DFT results

- gaseous CuF(hfac), name: fluoro(hexafluoroacetylacetonato)copper: ωB97M-V without VV10//ωB97X-D3(BJ) (remark: not checked against measurements) orientationally averaged static electronic polarizability 14.5 Å³
- gaseous La(SiMe3)Cl2, name: dichloro(trimethylsilyl)lanthanum: ωB97M-V without VV10//ωB97X-D3(BJ) (remark: not checked against measurements) orientationally averaged static electronic polarizability 22.4 Å³